| crystal | space group | system | functional | lowest optical phonon frequency at Γ (imaginary shown as negative) [1/cm] |
|---|---|---|---|---|
| Sn₄SiGe₃ | Cm | -0.5% uniaxial strain parallel to [001] | SevenNet-0+D3(BJ) (machine-learned potential) | 41.53 |
| wurtzite cadmium telluride | - | +0.5% uniaxial strain parallel to [0001] | CHGNet 0.3.0 (machine-learned potential) | 15.95 |
| beta-lead(IV) oxide | P4₂/mnm | +1.5% (110) biaxial strain | r²SCAN | 68.95 |
| TiW | P4/nmm | - | PET-OMat-S (machine-learned potential) | 131.0 |